- NaNCO (R-3), at 4 GPa: r2SCAN (remark: without LO-TO splitting) highest phonon wavenumber at q = 0 (without LO–TO splitting) 2219 cm⁻¹
- In2Al4AsP3Sb2 (C2): PBEsol (remark: without LO-TO splitting) highest phonon wavenumber at q = 0 (without LO–TO splitting) 390 cm⁻¹
- Na2InGaH4 (Amm2), +2.4% uniaxial strain along [001], other dimensions held: r2SCAN (remark: without LO-TO splitting) highest phonon wavenumber at q = 0 (without LO–TO splitting) 1659 cm⁻¹
- Ag2CdSnSeSTe2 (Cm): PET-MAD-S 1.6 (machine-learned potential) (remark: without LO-TO splitting) highest phonon wavenumber at q = 0 (without LO–TO splitting) 286 cm⁻¹